DFT results

Calculations on amorphous HfZrLaAlOxNy (Hf:Zr:La:Al = 39:27:26:8, O:N = 58:42) with r2SCAN with HSE06's shift (remark: a learned potential made the glass) yield a theoretical E_Tauc of 3.321 eV and a refractive index (633 nm) of 2.370. With r2SCAN with HSE06's shift, we obtain for amorphous Ge0.69Bi0.24Al0.07O1.845 (remark: a learned potential made the glass) a theoretical E_Tauc of 4.472 eV and a refractive index (633 nm) of 1.890. Calculations on amorphous Si0.78Al0.22O1.89 with r2SCAN with HSE06's shift (remark: a learned potential made the glass) yield a theoretical E_Tauc of 6.899 eV and a refractive index (633 nm) of 1.499. With r2SCAN with HSE06's shift, we obtain for amorphous AlBSiOxNy (Al:B:Si = 49:39:12, O:N = 65:35) (remark: a learned potential made the glass) a theoretical E_Tauc of 5.179 eV and a refractive index (633 nm) of 1.758. Calculations on amorphous Ta55Ga27Pb18 oxide with r2SCAN with HSE06's shift (remark: a learned potential made the glass) yield a theoretical E_Tauc of 4.332 eV and a refractive index (633 nm) of 2.080. Calculations on amorphous 59.9HfO2–27.1SiO2–13Al2O3 (mol%) with r2SCAN with HSE06's shift (remark: a learned potential made the glass) yield a theoretical E_Tauc of 5.851 eV and a refractive index (633 nm) of 1.860. Calculations on amorphous Ta0.79Si0.21O2.395 with r2SCAN with HSE06's shift (remark: a learned potential made the glass) yield a theoretical E_Tauc of 4.769 eV and a refractive index (633 nm) of 1.974. With r2SCAN with HSE06's shift, we obtain for amorphous Ge21P9Se70 (remark: a learned potential made the glass; this method failed a lab check: Tauc gap, between like materials) a theoretical E_Tauc of 1.665 eV. With r2SCAN with HSE06's shift, we obtain for amorphous Sb–Se (50 at.% Sb and 50 at.% Se) (remark: a learned potential made the glass; this method failed a lab check: Tauc gap, between like materials) a theoretical E_Tauc of 0.908 eV. With r2SCAN with HSE06's shift, we obtain for amorphous Si0.61Zr0.39O2 (remark: a learned potential made the glass) a theoretical E_Tauc of 5.766 eV and a refractive index (633 nm) of 1.728. Calculations on amorphous B64Si36 oxide with r2SCAN with HSE06's shift (remark: a learned potential made the glass) yield a theoretical E_Tauc of 8.086 eV and a refractive index (633 nm) of 1.471. With r2SCAN with HSE06's shift, we obtain for amorphous Ge28Se46Te26 (remark: a learned potential made the glass; this method failed a lab check: Tauc gap, between like materials) a theoretical E_Tauc of 1.084 eV.